Crystal; Symmetry; System; Functional; Result
CaMg2Y3(110) surface; P4/mmm, No. 123; 5.3 Å slab; SG4; density of states within about 0.2 eV of the Fermi energy 1.455 states/eV per atom
SrMg2Ag(001) surface; Cmcm, No. 63; 12.6 Å slab; PBEsol; density of states within about 0.2 eV of the Fermi energy 0.565 states/eV per atom
CaCu2Si; R-3m, No. 166; -; r²SCAN+rVV10; "density of states within about 0.2 eV of the Fermi energy 0.319 states/eV per atom; average electron speed at the Fermi level 7.114 10⁵ m/s"
Ta3Mo4Cr; P4/mmm, No. 123; -; PBEsol; "density of states within about 0.2 eV of the Fermi energy 0.541 states/eV per atom; Hill shear modulus 102.2 GPa; isotropic Young's modulus in the Voigt–Reuss–Hill (VRH) scheme 270.3 GPa; elastic stiffness coefficient c11 436.4 GPa; elastic stiffness coefficient c12 161.4 GPa; elastic stiffness coefficient c13 160.8 GPa"